First-principles data

Y4SiPTe2 (space group P2/m), As substituting for Si, 1 in 4 by r2SCAN => a-axis lattice constant 7.232 Å, b-axis lattice constant 4.176 Å, unit-cell parameter c 7.464 Å, mean distance between the dopant and its 6 nearest neighbours 2.883 Å, per-atom volume change ΔV/V0 -0.258 %